* zinc-blende InSb [F-43m], (110) surface, 11.7 Å film: DFT (PBE) average nearest-neighbor distance 2.861 Å, film thickness (nucleus to nucleus) 9.940 Å, minimum interatomic distance 2.842 Å
* BeZn$_{4}$Se$_{5}$(1 0 0) [#119], 5.9 Å film: DFT (PBE) average nearest-neighbor distance 2.370 Å, film thickness (nucleus to nucleus) 4.343 Å, minimum interatomic distance 2.191 Å
* NiO2 [I4/m], (110) surface, 20.0 Å film: DFT (PBEsol) average nearest-neighbor distance 1.849 Å, film thickness (nucleus to nucleus) 19.03 Å, minimum interatomic distance 1.802 Å
* In$_{2}$GaP$_{2}$Sb(11$\bar{2}$0) [#156], 8.5 Å film: DFT (PBE) average nearest-neighbor distance 2.533 Å, film thickness (nucleus to nucleus) 7.747 Å, minimum interatomic distance 2.401 Å
* InAl$_{2}$As$_{2}$Sb(0 1 0) [#44], 6.4 Å film: DFT (PBEsol) average nearest-neighbor distance 2.543 Å, film thickness (nucleus to nucleus) 4.982 Å, minimum interatomic distance 2.455 Å
* β-NaFeO2-type magnesium silicon nitride(0 1 0), 16.2 Å film: DFT (PBE) average nearest-neighbor distance 1.815 Å, film thickness (nucleus to nucleus) 15.01 Å, minimum interatomic distance 1.647 Å
* Al$_{2}$PSb(11$\bar{2}$0) [#156], 6.1 Å film: DFT (PBEsol) average nearest-neighbor distance 2.418 Å, film thickness (nucleus to nucleus) 4.904 Å, minimum interatomic distance 2.317 Å
* MgCd$_{2}$O$_{3}$(11$\bar{2}$0) [#156], 6.9 Å film: DFT (PBEsol) average nearest-neighbor distance 2.023 Å, film thickness (nucleus to nucleus) 5.519 Å, minimum interatomic distance 1.883 Å
* CrFe$_{2}$(0 0 1) [#69], 17.8 Å film: DFT (PBEsol) (remark: not the ground state) average nearest-neighbor distance 2.393 Å, film thickness (nucleus to nucleus) 15.68 Å, minimum interatomic distance 2.377 Å
* Cd3HgZnTe5 [Cm], (010) surface, 6.8 Å film: DFT (PBEsol) average nearest-neighbor distance 2.704 Å, film thickness (nucleus to nucleus) 4.989 Å, minimum interatomic distance 2.573 Å
* rock-salt lithium bromide(0 0 1) [#225], 16.2 Å film: DFT (PBEsol) average nearest-neighbor distance 2.645 Å, film thickness (nucleus to nucleus) 13.66 Å, minimum interatomic distance 2.569 Å
* HfMo(0 1 0) [#65], 12.3 Å film: DFT (PBE) average nearest-neighbor distance 2.772 Å, film thickness (nucleus to nucleus) 10.21 Å, minimum interatomic distance 2.701 Å
* ScAgGe [P-62m], (10-10) surface, 3.9 Å film: DFT (PBEsol) average nearest-neighbor distance 2.662 Å, film thickness (nucleus to nucleus) 2.948 Å, minimum interatomic distance 2.576 Å
* ScZn$_{2}$(0 0 1) [#141], 17.7 Å film: DFT (PBE) average nearest-neighbor distance 2.747 Å, film thickness (nucleus to nucleus) 15.47 Å, minimum interatomic distance 2.652 Å
* CuBi$_{2}$(1 0 1) [#140], 4.4 Å film: DFT (PBEsol) average nearest-neighbor distance 2.605 Å, film thickness (nucleus to nucleus) 3.043 Å, minimum interatomic distance 2.449 Å
* pyrite-type palladium diarsenide(0 0 1), 6.1 Å film: DFT (PBE) average nearest-neighbor distance 2.428 Å, film thickness (nucleus to nucleus) 4.144 Å, minimum interatomic distance 2.419 Å
* Ti$_{3}$CN$_{2}$(0 0 1) [#139], 12.7 Å film: DFT (PBEsol) average nearest-neighbor distance 2.078 Å, film thickness (nucleus to nucleus) 10.71 Å, minimum interatomic distance 2.008 Å
* SrPdPtAs2 [P4/nmm], (110) surface, 6.6 Å film: DFT (PBEsol) average nearest-neighbor distance 2.604 Å, film thickness (nucleus to nucleus) 4.803 Å, minimum interatomic distance 2.429 Å
* CsCuO [Cmcm], (100) surface, 5.9 Å film: DFT (PBEsol) average nearest-neighbor distance 2.148 Å, film thickness (nucleus to nucleus) 3.312 Å, minimum interatomic distance 1.819 Å
* K2NiF4-type Sr$_{2}$MnO$_{4}$(0 0 1), 12.5 Å film: DFT (PBE) (remark: not the ground state) average nearest-neighbor distance 2.111 Å, film thickness (nucleus to nucleus) 10.17 Å, minimum interatomic distance 1.918 Å
* SiO$_{2}$ (silica), (0001) slab, about 7 Å thick, with S for the outermost O: DFT (PBEsol) average nearest-neighbor distance 1.673 Å, thickness excluding van der Waals radii 7.902 Å, distance from a substituent to the closest unsubstituted atom of the slab 1.936 Å
* CuPt-ordered AlGaAs2 [R3m], (11-20) surface, 6.1 Å film: DFT (PBE) average nearest-neighbor distance 2.475 Å, film thickness (nucleus to nucleus) 4.554 Å, minimum interatomic distance 2.457 Å
* Cu$_{3}$Al$_{4}$(1 0 0) [#12], 8.7 Å film: DFT (PBE) average nearest-neighbor distance 2.588 Å, film thickness (nucleus to nucleus) 8.074 Å, minimum interatomic distance 2.534 Å
* 4H-tin disulfide [#186], two-dimensional structure, 1 layer: PBE+D3(BJ) average nearest-neighbor distance 2.583 Å, thickness excluding van der Waals radii 2.969 Å, lattice parameter a 3.662 Å